Relaxed structures from a DFT study of interstitial N at the C core of the basal 90° Shockley partial in SiC (P63mc)

They can include metastable forms and reference structures, such as a clean host or a free molecule. Learned potentials proposed many of the starting structures, and made any amorphous part.

The defect in the dipole's cell (C448NSi448, charge +1), relaxed in r2SCAN:
897
Lattice="19.5304 -20.1947 -1.4829 17.7455 20.1947 1.5496 0 0 12.3107" pbc="T T T"
Si 5.359 -2.237 -0.082
C 19.1 -17.97 -0.032
Si 20.894 -17.343 -0.032
C 20.981 -15.45 -0.01
C 15.687 -15.425 -0.013
Si 17.46 -14.801 -0.007
Si 22.771 -14.822 -0.005
C 17.499 -12.908 0.013
C 22.813 -12.919 0.02
Si 15.736 -12.278 0.015
Si 21.039 -12.284 0.02
Si 26.387 -12.31 0.041
C 10.429 -10.416 0.027
C 15.737 -10.398 0.034
C 21.052 -10.39 0.039
C 26.399 -10.395 0.049
Si 13.964 -9.783 0.035
Si 19.272 -9.76 0.04
Si 24.619 -9.745 0.047
C 8.649 -7.95 0.015
Si 10.424 -7.364 0.041
C 31.812 -5.317 0.028
Si 6.941 -4.851 -0.017
Si 28.179 -4.574 0.036
C 7.045 -2.955 -0.037
C 33.735 -2.812 -0.004
C 28.169 -2.601 0.002
Si 31.966 -2.15 -0.021
C 13.943 -7.903 0.053
C 19.251 -7.864 0.06
C 24.616 -7.829 0.063
C 29.972 -7.825 0.05
Si 15.7 -7.263 0.06
Si 21.023 -7.23 0.065
Si 26.399 -7.176 0.065
C 10.419 -5.51 0.062
C 15.649 -5.378 0.083
C 20.97 -5.339 0.086
C 26.384 -5.255 0.08
Si 12.157 -4.838 0.081
Si 17.398 -4.73 0.088
Si 22.739 -4.692 0.094
C 12.114 -2.953 0.121
C 17.284 -2.837 0.111
C 22.622 -2.799 0.124
Si 10.362 -2.472 0.139
Si 15.493 -2.224 0.118
Si 20.797 -2.187 0.117
Si 26.225 -2.075 0.132
C 15.267 -0.337 0.142
C 20.578 -0.304 0.136
Si 18.775 0.322 0.124
Si 13.452 0.278 0.172
Si 24.048 0.369 0.194
C 10.073 -0.596 0.282
C 25.841 -0.22 0.3
C 8.7 -0.313 0.567
C 29.62 -0.195 1.303
C 2.929 -0.317 1.414
Si 4.75 0.299 1.381
Si 31.409 0.386 1.426
C 4.929 2.185 1.432
Si 6.755 2.779 1.428
Si 18.24 -17.333 1.509
C 23.652 -15.47 1.53
C 18.326 -15.442 1.528
Si 14.831 -14.778 1.529
Si 20.106 -14.81 1.532
Si 7.767 -7.356 1.549
C 7.781 -5.491 1.543
C 4.443 -2.869 1.462
C 30.998 -2.759 1.531
Si 2.711 -2.214 1.46
Si 34.667 -2.186 1.529
Si 29.208 -2.051 1.501
C 34.877 -0.292 1.491
Si 36.678 0.334 1.504
C 31.585 2.274 1.499
Si 33.357 2.881 1.513
Si 28.165 3.02 1.526
C 6.816 4.68 1.488
C 28.178 4.868 1.542
Si 29.947 5.449 1.54
C 8.635 7.218 1.548
C 12.206 9.777 1.549
Si 10.429 10.44 1.541
C 15.8 12.309 1.532
C 21.102 12.286 1.541
Si 17.583 12.931 1.531
Si 22.873 12.887 1.544
Si 12.241 12.975 1.528
C 17.645 14.825 1.512
C 22.915 14.771 1.524
Si 14.098 15.485 1.506
Si 19.433 15.452 1.51
C 19.556 17.351 1.48
Si 17.809 17.996 1.477
C 14.856 -12.895 1.55
C 20.15 -12.912 1.554
C 25.486 -12.943 1.572
Si 13.091 -12.274 1.553
Si 18.381 -12.283 1.556
Si 23.709 -12.291 1.565
C 13.088 -10.407 1.57
C 18.389 -10.394 1.575
C 23.725 -10.388 1.581
Si 11.314 -9.811 1.569
Si 16.614 -9.767 1.577
Si 21.942 -9.753 1.582
Si 27.291 -9.745 1.591
C 11.303 -7.947 1.582
C 16.59 -7.877 1.596
C 21.929 -7.85 1.601
C 27.296 -7.818 1.6
Si 13.058 -7.306 1.596
Si 18.354 -7.244 1.602
Si 23.707 -7.208 1.605
Si 29.079 -7.169 1.588
C 13.024 -5.43 1.622
C 18.297 -5.356 1.623
C 23.666 -5.31 1.626
C 29.092 -5.235 1.577
Si 9.556 -4.938 1.609
Si 14.76 -4.759 1.627
Si 20.057 -4.714 1.629
Si 30.924 -4.66 1.564
Si 25.446 -4.644 1.63
Si 7.864 -2.538 1.576
N 8.016 -0.792 1.62
C 10.502 2.068 1.619
C 15.939 2.2 1.641
C 21.249 2.229 1.643
C 26.429 2.39 1.639
Si 12.307 2.77 1.63
Si 17.704 2.837 1.634
Si 22.987 2.876 1.644
C 12.234 4.668 1.593
C 17.614 4.725 1.608
C 22.921 4.761 1.611
Si 8.624 5.288 1.55
Si 14.022 5.331 1.597
Si 19.38 5.365 1.606
Si 24.663 5.43 1.597
C 13.99 7.238 1.575
C 19.338 7.257 1.584
C 24.642 7.301 1.581
C 29.953 7.319 1.561
Si 12.204 7.865 1.566
Si 17.558 7.879 1.578
Si 22.868 7.893 1.582
Si 28.179 7.919 1.565
C 17.55 9.771 1.558
C 22.856 9.767 1.567
Si 15.776 10.407 1.551
Si 21.089 10.397 1.56
Si 26.397 10.378 1.571
C 9.575 -3.095 1.666
C 14.66 -2.864 1.656
C 19.937 -2.821 1.653
C 25.352 -2.745 1.668
Si 12.882 -2.276 1.676
Si 18.131 -2.203 1.651
Si 23.489 -2.156 1.667
C 12.589 -0.388 1.74
C 17.924 -0.317 1.664
C 23.22 -0.279 1.719
Si 16.114 0.308 1.673
Si 21.421 0.338 1.679
Si 10.748 0.18 1.876
Si 26.623 0.544 1.882
Si 28.831 0.548 2.807
Si 7.284 0.177 2.911
C 7.648 2.06 2.948
C 19.099 -17.971 3.046
Si 20.892 -17.344 3.047
Si 5.297 -2.275 3.017
C 5.506 -0.373 2.952
C 32.236 -0.263 2.979
Si 2.061 0.321 2.968
Si 34.032 0.349 3.024
C 2.234 2.212 2.986
C 34.203 2.239 3.05
C 29.007 2.394 3.043
Si 4.042 2.83 2.982
Si 30.765 2.942 3.046
Si 5.923 5.338 3.028
C 14.975 14.84 3.048
Si 16.776 15.465 3.046
C 16.894 17.363 3.02
C 20.98 -15.45 3.067
C 15.687 -15.426 3.064
Si 17.46 -14.802 3.07
Si 22.77 -14.822 3.072
C 17.498 -12.909 3.091
C 22.812 -12.919 3.097
Si 15.736 -12.278 3.093
Si 21.039 -12.284 3.097
Si 26.387 -12.311 3.117
C 10.429 -10.417 3.105
C 15.736 -10.398 3.111
C 21.052 -10.39 3.117
C 26.399 -10.395 3.126
Si 13.964 -9.783 3.113
Si 19.272 -9.76 3.118
Si 24.619 -9.745 3.125
C 8.649 -7.954 3.093
C 13.943 -7.904 3.132
C 19.251 -7.864 3.137
C 24.616 -7.829 3.141
C 29.973 -7.825 3.128
Si 10.423 -7.366 3.123
Si 15.699 -7.262 3.138
Si 21.023 -7.23 3.142
Si 26.399 -7.176 3.142
C 10.416 -5.513 3.148
C 31.812 -5.317 3.106
Si 6.918 -4.894 3.087
Si 28.179 -4.574 3.114
C 6.972 -3.032 3.076
C 33.735 -2.812 3.073
C 28.169 -2.601 3.079
Si 31.966 -2.15 3.057
Si 9.531 2.666 3.124
C 9.518 4.606 3.104
C 14.934 4.708 3.142
C 20.275 4.737 3.15
C 25.545 4.832 3.137
C 30.811 4.816 3.074
Si 11.316 5.289 3.123
Si 16.71 5.353 3.141
Si 22.031 5.381 3.146
Si 27.3 5.465 3.092
C 11.306 7.214 3.104
C 16.67 7.251 3.119
C 21.995 7.267 3.124
C 27.294 7.326 3.102
Si 9.529 7.866 3.089
Si 14.884 7.872 3.112
Si 20.219 7.882 3.12
Si 25.519 7.911 3.116
C 9.536 9.787 3.08
C 14.881 9.771 3.092
C 20.206 9.767 3.101
C 25.511 9.773 3.111
Si 13.104 10.417 3.085
Si 18.437 10.403 3.094
Si 23.737 10.383 3.104
C 13.126 12.328 3.07
C 18.457 12.3 3.074
C 23.739 12.26 3.088
Si 14.919 12.944 3.067
Si 20.233 12.917 3.075
C 20.29 14.809 3.054
Si 22.069 15.42 3.053
C 15.648 -5.378 3.162
C 20.97 -5.339 3.163
C 26.384 -5.255 3.157
Si 12.144 -4.826 3.164
Si 17.397 -4.73 3.166
Si 22.739 -4.692 3.171
C 12.085 -2.936 3.206
C 17.281 -2.836 3.188
C 22.622 -2.799 3.201
Si 10.321 -2.413 3.242
Si 15.489 -2.222 3.197
Si 20.797 -2.187 3.194
Si 26.226 -2.075 3.209
C 15.256 -0.336 3.219
C 20.578 -0.304 3.213
Si 18.774 0.323 3.201
C 13.241 2.166 3.183
C 18.606 2.215 3.177
C 23.866 2.26 3.19
Si 15.021 2.818 3.173
Si 20.358 2.851 3.177
Si 25.569 2.97 3.175
Si 13.434 0.276 3.264
Si 24.048 0.37 3.272
C 25.842 -0.22 3.378
C 9.88 -0.575 3.504
C 8.269 -0.564 4.234
C 29.62 -0.195 4.381
Si 2.692 -2.217 4.55
C 2.889 -0.32 4.517
Si 4.686 0.295 4.494
Si 31.409 0.385 4.504
C 4.915 2.184 4.518
Si 6.754 2.767 4.514
C 18.001 19.89 4.525
Si 18.239 -17.333 4.587
C 23.65 -15.465 4.608
C 18.326 -15.441 4.606
Si 14.831 -14.778 4.607
Si 20.105 -14.81 4.61
C 14.857 -12.895 4.628
C 20.149 -12.912 4.632
C 25.486 -12.942 4.647
Si 13.091 -12.275 4.63
Si 18.381 -12.283 4.633
Si 23.709 -12.29 4.641
C 13.088 -10.408 4.647
Si 11.314 -9.812 4.647
Si 7.768 -7.365 4.631
C 7.781 -5.511 4.625
Si 30.924 -4.66 4.642
C 4.415 -2.886 4.557
C 30.999 -2.759 4.609
Si 7.881 -2.406 4.568
Si 34.666 -2.186 4.607
Si 29.208 -2.051 4.578
C 34.876 -0.292 4.569
Si 36.676 0.333 4.583
C 31.585 2.274 4.577
Si 33.357 2.881 4.591
Si 28.165 3.02 4.604
C 6.813 4.672 4.561
C 28.178 4.868 4.62
Si 8.622 5.282 4.627
Si 29.947 5.449 4.618
C 8.634 7.214 4.625
C 29.954 7.319 4.638
Si 12.202 7.863 4.642
Si 28.18 7.918 4.643
C 12.205 9.776 4.625
C 17.549 9.77 4.636
C 22.855 9.766 4.645
Si 10.429 10.439 4.618
Si 15.775 10.407 4.628
Si 21.086 10.392 4.638
Si 26.397 10.375 4.649
C 15.799 12.309 4.609
C 21.095 12.279 4.619
Si 17.582 12.93 4.609
Si 22.864 12.875 4.623
Si 12.241 12.975 4.606
C 17.643 14.824 4.589
C 22.895 14.75 4.606
Si 19.431 15.45 4.588
Si 14.098 15.485 4.583
C 19.553 17.349 4.557
Si 17.806 17.994 4.554
C 18.388 -10.394 4.653
C 23.725 -10.387 4.659
Si 16.614 -9.767 4.654
Si 21.941 -9.752 4.66
Si 27.291 -9.743 4.668
C 11.304 -7.948 4.66
C 16.59 -7.877 4.674
C 21.929 -7.85 4.678
C 27.296 -7.817 4.677
Si 13.057 -7.303 4.672
Si 18.354 -7.244 4.679
Si 23.707 -7.208 4.683
Si 29.079 -7.169 4.665
C 13.022 -5.427 4.697
C 18.298 -5.356 4.7
C 23.666 -5.309 4.703
C 29.093 -5.235 4.654
Si 9.542 -4.928 4.689
Si 14.757 -4.756 4.705
Si 20.057 -4.714 4.706
Si 25.446 -4.644 4.707
C 9.554 -3.093 4.749
C 14.655 -2.862 4.733
C 19.937 -2.821 4.73
C 25.352 -2.745 4.745
Si 18.131 -2.202 4.728
Si 23.489 -2.156 4.745
C 17.922 -0.317 4.74
Si 16.111 0.308 4.749
C 10.501 2.077 4.709
C 15.938 2.2 4.717
C 21.249 2.229 4.721
C 26.429 2.39 4.716
Si 12.302 2.768 4.711
Si 17.703 2.837 4.711
Si 22.988 2.876 4.722
C 12.233 4.668 4.672
C 17.614 4.725 4.685
C 22.921 4.761 4.688
Si 14.02 5.331 4.674
Si 19.38 5.365 4.683
Si 24.663 5.43 4.675
C 13.99 7.237 4.653
C 19.338 7.257 4.662
C 24.642 7.301 4.658
Si 17.558 7.879 4.655
Si 22.868 7.892 4.66
Si 12.873 -2.265 4.753
C 12.572 -0.381 4.823
C 23.22 -0.279 4.796
Si 21.422 0.338 4.756
Si 10.697 0.182 4.952
Si 26.623 0.544 4.96
Si 7.467 0.212 5.849
Si 28.831 0.548 5.884
C 5.598 -0.361 5.976
C 7.673 2.107 6.039
C 19.097 -17.969 6.126
Si 20.89 -17.341 6.126
C 15.687 -15.425 6.142
C 20.979 -15.448 6.146
Si 17.46 -14.801 6.148
Si 22.767 -14.818 6.15
Si 6.93 -4.863 6.144
C 7.001 -2.987 6.106
Si 5.321 -2.259 6.077
Si 31.966 -2.15 6.135
C 32.235 -0.263 6.057
Si 2.045 0.324 6.057
Si 34.032 0.348 6.103
C 2.229 2.215 6.067
C 34.203 2.238 6.128
C 29.007 2.394 6.121
Si 4.038 2.836 6.062
Si 30.765 2.942 6.124
Si 5.922 5.339 6.103
C 13.126 12.328 6.147
Si 14.918 12.944 6.145
C 14.974 14.84 6.126
C 20.281 14.803 6.134
Si 22.057 15.411 6.139
Si 16.775 15.464 6.124
C 16.893 17.363 6.099
C 17.499 -12.908 6.169
C 22.811 -12.916 6.175
Si 15.736 -12.278 6.17
Si 21.038 -12.283 6.175
Si 26.387 -12.305 6.193
C 10.429 -10.418 6.183
C 15.736 -10.398 6.189
C 21.051 -10.389 6.194
C 26.399 -10.392 6.202
Si 13.964 -9.783 6.19
Si 19.272 -9.759 6.195
Si 24.618 -9.743 6.202
C 8.65 -7.958 6.173
C 13.943 -7.903 6.208
C 19.251 -7.863 6.214
C 24.616 -7.828 6.218
C 29.972 -7.824 6.205
Si 10.422 -7.364 6.199
Si 15.699 -7.262 6.215
Si 21.023 -7.23 6.22
Si 26.399 -7.175 6.22
C 10.415 -5.512 6.223
C 15.648 -5.377 6.238
C 20.97 -5.339 6.241
C 26.384 -5.255 6.235
C 31.812 -5.317 6.184
Si 12.143 -4.825 6.24
Si 17.397 -4.729 6.243
Si 22.739 -4.692 6.249
Si 28.179 -4.574 6.191
C 33.735 -2.812 6.152
C 28.169 -2.601 6.157
Si 9.54 2.694 6.202
Si 15.022 2.818 6.25
C 9.524 4.624 6.185
C 14.935 4.709 6.219
C 20.275 4.737 6.227
C 25.545 4.832 6.215
C 30.811 4.815 6.151
Si 11.319 5.297 6.201
Si 16.711 5.353 6.218
Si 22.031 5.381 6.223
Si 27.3 5.465 6.17
C 11.309 7.218 6.183
C 16.67 7.251 6.197
C 21.995 7.267 6.202
C 27.294 7.325 6.18
Si 9.529 7.866 6.165
Si 14.884 7.873 6.189
Si 20.219 7.882 6.198
Si 25.519 7.91 6.194
C 9.536 9.788 6.156
C 14.881 9.771 6.17
C 20.206 9.766 6.18
C 25.511 9.772 6.189
Si 13.104 10.416 6.162
Si 18.436 10.402 6.172
Si 23.736 10.381 6.183
C 18.454 12.297 6.152
C 23.738 12.255 6.167
Si 20.229 12.913 6.154
C 12.086 -2.937 6.282
C 17.282 -2.836 6.265
C 22.623 -2.799 6.278
Si 10.324 -2.413 6.312
Si 15.489 -2.221 6.272
Si 20.797 -2.187 6.271
Si 26.226 -2.075 6.287
C 15.258 -0.335 6.294
C 20.579 -0.304 6.289
Si 13.433 0.278 6.333
Si 18.776 0.323 6.276
Si 24.048 0.37 6.349
C 13.245 2.169 6.26
C 18.606 2.215 6.254
C 23.866 2.26 6.267
Si 20.359 2.851 6.254
Si 25.569 2.97 6.253
C 25.842 -0.22 6.456
C 9.894 -0.578 6.594
C 8.314 -0.56 7.247
C 29.62 -0.195 7.459
Si 4.743 0.299 7.536
C 4.433 -2.876 7.626
Si 7.891 -2.393 7.618
Si 2.706 -2.214 7.622
C 2.922 -0.317 7.58
Si 31.409 0.385 7.582
C 4.929 2.19 7.588
Si 6.765 2.785 7.581
C 6.813 4.687 7.639
C 19.544 17.347 7.643
Si 17.801 17.995 7.637
C 17.991 19.891 7.611
Si 18.239 -17.331 7.666
C 23.651 -15.461 7.683
C 18.325 -15.44 7.684
Si 14.831 -14.778 7.685
Si 20.105 -14.809 7.688
C 14.857 -12.895 7.706
C 20.15 -12.911 7.71
C 25.483 -12.929 7.722
Si 13.091 -12.275 7.708
Si 18.381 -12.282 7.711
Si 23.707 -12.285 7.718
C 13.088 -10.408 7.725
C 18.388 -10.394 7.73
C 23.723 -10.383 7.737
Si 11.314 -9.811 7.725
Si 16.614 -9.767 7.732
Si 21.94 -9.751 7.737
Si 27.291 -9.743 7.746
C 11.304 -7.948 7.737
Si 7.767 -7.356 7.705
Si 13.058 -7.303 7.749
Si 29.079 -7.169 7.743
C 7.78 -5.497 7.693
C 29.093 -5.235 7.732
Si 30.924 -4.659 7.72
C 30.998 -2.759 7.687
Si 34.665 -2.186 7.687
Si 29.208 -2.051 7.656
C 34.874 -0.292 7.65
Si 36.673 0.334 7.666
C 31.584 2.274 7.655
Si 33.357 2.881 7.669
Si 28.165 3.019 7.682
C 12.237 4.673 7.749
C 28.178 4.868 7.698
Si 8.623 5.294 7.705
Si 29.947 5.449 7.696
C 8.634 7.222 7.704
C 13.991 7.24 7.73
C 19.339 7.257 7.74
C 24.642 7.3 7.736
C 29.954 7.318 7.716
Si 12.204 7.866 7.719
Si 17.559 7.879 7.733
Si 22.868 7.892 7.738
Si 28.18 7.918 7.72
C 12.206 9.778 7.703
C 17.549 9.77 7.714
C 22.855 9.765 7.724
Si 10.429 10.44 7.695
Si 15.775 10.407 7.706
Si 21.087 10.394 7.716
Si 26.398 10.374 7.729
C 15.798 12.309 7.687
C 21.097 12.281 7.696
Si 17.581 12.93 7.687
Si 22.868 12.881 7.701
Si 12.241 12.975 7.683
C 17.64 14.823 7.668
C 22.905 14.759 7.682
Si 19.427 15.449 7.668
Si 14.098 15.485 7.662
C 16.59 -7.877 7.751
C 21.928 -7.848 7.756
C 27.296 -7.816 7.755
Si 18.354 -7.244 7.756
Si 23.707 -7.207 7.761
C 13.024 -5.428 7.773
C 18.298 -5.356 7.777
C 23.666 -5.309 7.781
Si 9.544 -4.923 7.762
Si 14.759 -4.756 7.78
Si 20.057 -4.714 7.784
Si 25.446 -4.644 7.785
C 9.559 -3.09 7.822
C 14.659 -2.862 7.809
C 19.938 -2.821 7.807
C 25.352 -2.745 7.823
Si 12.88 -2.264 7.825
Si 18.134 -2.202 7.804
Si 23.489 -2.156 7.822
C 17.928 -0.317 7.815
Si 16.121 0.309 7.821
Si 21.421 0.338 7.833
C 10.511 2.085 7.784
C 15.941 2.201 7.793
C 21.249 2.229 7.798
C 26.429 2.389 7.794
Si 12.309 2.772 7.786
Si 17.705 2.838 7.788
Si 22.987 2.876 7.8
C 17.615 4.726 7.762
C 22.92 4.761 7.766
Si 14.023 5.333 7.751
Si 19.38 5.365 7.761
Si 24.663 5.43 7.753
C 12.588 -0.379 7.899
C 23.22 -0.279 7.874
Si 10.721 0.189 8.017
Si 26.623 0.544 8.038
Si 7.487 0.224 8.853
C 5.624 -0.353 9.04
Si 28.831 0.548 8.962
Si 5.334 -2.251 9.147
C 32.234 -0.263 9.135
Si 2.068 0.325 9.126
C 7.678 2.122 9.106
C 2.235 2.217 9.142
Si 4.043 2.838 9.129
C 19.099 -17.969 9.202
Si 20.894 -17.341 9.201
C 15.687 -15.425 9.22
C 20.981 -15.448 9.223
Si 17.46 -14.801 9.226
Si 22.771 -14.82 9.227
C 17.499 -12.908 9.247
Si 15.736 -12.278 9.248
C 8.649 -7.952 9.249
Si 6.935 -4.853 9.216
C 7.015 -2.975 9.176
C 33.734 -2.812 9.231
C 28.169 -2.601 9.235
Si 31.965 -2.15 9.213
Si 34.03 0.349 9.182
C 34.202 2.239 9.206
C 29.007 2.394 9.199
Si 30.765 2.942 9.201
C 30.811 4.816 9.229
Si 5.918 5.36 9.172
Si 27.3 5.465 9.248
Si 9.531 7.872 9.242
C 9.536 9.791 9.234
C 14.881 9.772 9.248
Si 13.104 10.418 9.24
Si 18.437 10.403 9.25
C 13.126 12.329 9.225
C 18.456 12.299 9.23
C 23.739 12.258 9.244
Si 14.918 12.944 9.223
Si 20.232 12.916 9.231
C 14.974 14.84 9.205
C 20.287 14.807 9.211
Si 22.066 15.419 9.212
Si 16.775 15.464 9.203
C 16.892 17.362 9.181
C 22.813 -12.917 9.253
Si 21.039 -12.283 9.253
Si 26.386 -12.306 9.272
C 10.429 -10.417 9.26
C 15.737 -10.398 9.266
C 21.051 -10.389 9.272
C 26.398 -10.392 9.281
Si 13.964 -9.783 9.267
Si 19.272 -9.76 9.273
Si 24.618 -9.743 9.28
C 13.944 -7.904 9.284
C 19.251 -7.863 9.292
C 24.616 -7.828 9.296
C 29.972 -7.824 9.283
Si 10.423 -7.362 9.275
Si 15.7 -7.263 9.292
Si 21.023 -7.23 9.298
Si 26.399 -7.175 9.298
C 10.417 -5.51 9.297
C 15.65 -5.378 9.314
C 20.97 -5.338 9.319
C 26.384 -5.255 9.313
C 31.812 -5.317 9.262
Si 12.147 -4.827 9.314
Si 17.399 -4.73 9.32
Si 22.739 -4.692 9.327
Si 28.179 -4.574 9.269
C 17.286 -2.837 9.341
Si 15.497 -2.222 9.346
Si 20.797 -2.187 9.349
C 13.254 2.171 9.336
C 18.606 2.215 9.332
C 23.866 2.26 9.345
Si 9.548 2.702 9.272
Si 15.028 2.821 9.327
Si 20.359 2.851 9.332
Si 25.569 2.97 9.331
C 9.527 4.631 9.262
C 14.938 4.711 9.296
C 20.275 4.737 9.305
C 25.545 4.832 9.293
Si 11.323 5.302 9.277
Si 16.713 5.355 9.296
Si 22.031 5.381 9.301
C 11.31 7.222 9.26
C 16.671 7.252 9.275
C 21.995 7.267 9.28
C 27.294 7.325 9.258
Si 14.886 7.874 9.267
Si 20.219 7.883 9.276
Si 25.519 7.91 9.272
C 20.206 9.767 9.258
C 25.51 9.772 9.268
Si 23.737 10.383 9.26
C 12.096 -2.939 9.355
C 22.622 -2.799 9.356
Si 10.337 -2.413 9.375
Si 26.225 -2.075 9.365
C 15.278 -0.336 9.365
C 20.579 -0.304 9.368
Si 13.468 0.279 9.395
Si 18.775 0.322 9.355
Si 24.047 0.369 9.427
C 25.841 -0.22 9.534
C 9.911 -0.571 9.648
C 8.356 -0.552 10.245
C 29.619 -0.195 10.537
Si 4.761 0.307 10.605
Si 6.753 2.838 10.631
Si 18.24 -17.332 10.742
C 4.451 -2.864 10.706
Si 7.905 -2.379 10.689
Si 2.718 -2.211 10.699
Si 29.207 -2.051 10.734
C 2.939 -0.313 10.657
C 34.877 -0.291 10.725
Si 36.678 0.335 10.739
Si 31.408 0.386 10.66
C 4.933 2.2 10.659
C 31.584 2.274 10.733
Si 33.357 2.882 10.747
C 6.811 4.718 10.704
C 17.644 14.825 10.746
Si 14.097 15.485 10.74
Si 19.433 15.452 10.745
C 19.557 17.351 10.719
Si 17.809 17.996 10.714
C 18.005 19.892 10.685
C 23.654 -15.466 10.762
C 18.326 -15.441 10.761
Si 14.831 -14.778 10.762
Si 20.106 -14.81 10.766
C 14.856 -12.895 10.784
C 20.15 -12.912 10.788
C 25.486 -12.938 10.806
Si 13.091 -12.274 10.785
Si 18.381 -12.283 10.789
Si 23.709 -12.289 10.798
C 13.089 -10.407 10.802
C 18.389 -10.394 10.808
C 23.724 -10.386 10.815
Si 11.314 -9.811 10.802
Si 16.614 -9.767 10.809
Si 21.941 -9.752 10.815
Si 27.291 -9.743 10.825
C 11.305 -7.948 10.813
C 16.59 -7.877 10.829
C 21.928 -7.849 10.834
C 27.296 -7.817 10.833
Si 7.767 -7.352 10.781
Si 13.059 -7.306 10.825
Si 18.354 -7.244 10.834
Si 23.707 -7.208 10.839
Si 29.079 -7.169 10.822
C 7.783 -5.49 10.769
C 13.028 -5.431 10.848
C 29.092 -5.235 10.81
Si 9.547 -4.924 10.834
Si 30.923 -4.659 10.797
C 30.998 -2.759 10.765
Si 34.667 -2.185 10.763
Si 28.165 3.02 10.759
C 12.241 4.677 10.826
C 17.615 4.726 10.841
C 22.92 4.761 10.844
C 28.178 4.868 10.775
Si 8.627 5.304 10.778
Si 14.026 5.336 10.829
Si 19.38 5.365 10.839
Si 24.663 5.43 10.831
Si 29.947 5.449 10.773
C 8.636 7.228 10.78
C 13.992 7.241 10.808
C 19.339 7.258 10.818
C 24.642 7.301 10.814
C 29.953 7.319 10.794
Si 12.205 7.868 10.797
Si 17.559 7.88 10.811
Si 22.868 7.893 10.816
Si 28.179 7.919 10.798
C 12.206 9.779 10.781
C 17.55 9.771 10.792
C 22.856 9.767 10.801
Si 10.429 10.441 10.774
Si 15.776 10.408 10.784
Si 21.088 10.396 10.794
Si 26.397 10.377 10.805
C 15.799 12.31 10.765
C 21.1 12.284 10.774
Si 17.583 12.931 10.765
Si 22.871 12.886 10.777
Si 12.241 12.975 10.761
C 22.909 14.766 10.759
C 18.298 -5.356 10.856
C 23.666 -5.309 10.859
Si 14.763 -4.759 10.857
Si 20.057 -4.714 10.862
Si 25.446 -4.644 10.863
C 9.57 -3.086 10.89
C 14.668 -2.865 10.884
C 19.938 -2.821 10.885
C 25.352 -2.745 10.901
Si 12.895 -2.272 10.895
Si 18.133 -2.203 10.883
Si 23.488 -2.156 10.9
C 12.641 -0.383 10.949
C 17.926 -0.318 10.896
Si 16.119 0.308 10.902
Si 21.421 0.338 10.912
C 10.524 2.083 10.856
C 15.941 2.201 10.873
C 21.249 2.229 10.876
C 26.429 2.39 10.872
Si 12.319 2.78 10.861
Si 17.705 2.838 10.867
Si 22.987 2.876 10.878
C 23.219 -0.279 10.952
Si 10.829 0.189 11.028
Si 26.623 0.544 11.116
Si 7.485 0.397 11.765
Si 28.831 0.548 12.04
C 5.674 -0.328 12.117
C 32.235 -0.263 12.212
Si 2.067 0.325 12.199
C 2.236 2.216 12.218
C 7.667 2.216 12.157
Si 4.045 2.834 12.21
Si 34.032 0.349 12.258
C 34.203 2.239 12.283
C 29.007 2.394 12.277
Si 9.557 2.72 12.34
Si 30.765 2.943 12.279
C 9.534 4.639 12.335
C 30.811 4.816 12.307
Si 5.923 5.346 12.26
Si 27.3 5.465 12.325
C 11.312 7.224 12.337
C 27.294 7.326 12.335
Si 9.531 7.87 12.322
Si 14.885 7.874 12.345
Si 25.519 7.911 12.349
C 9.536 9.79 12.313
C 14.881 9.772 12.326
C 20.207 9.768 12.335
C 25.511 9.774 12.344
Si 13.104 10.417 12.318
Si 18.438 10.404 12.328
Si 23.737 10.385 12.337
C 13.126 12.328 12.303
C 18.458 12.301 12.307
C 23.74 12.261 12.321
Si 14.919 12.944 12.301
Si 20.235 12.919 12.308
C 14.975 14.841 12.282
C 20.293 14.811 12.288
Si 22.073 15.427 12.289
Si 16.776 15.465 12.28
C 16.894 17.363 12.256
C 13.248 2.168 12.416
C 18.606 2.214 12.411
C 23.866 2.26 12.423
Si 15.026 2.819 12.406
Si 20.359 2.851 12.41
Si 25.569 2.97 12.409
C 14.936 4.709 12.375
C 20.275 4.737 12.383
C 25.545 4.832 12.37
Si 11.325 5.306 12.355
Si 16.712 5.354 12.374
Si 22.031 5.381 12.379
C 16.671 7.252 12.353
C 21.995 7.268 12.357
Si 20.219 7.883 12.354
C 18.005 19.892 13.759
